1. cubic perovskite BiAlO3: PBE (remark: doubtful: it includes the strain energy of another functional's geometry) formation energy -2.00 eV per atom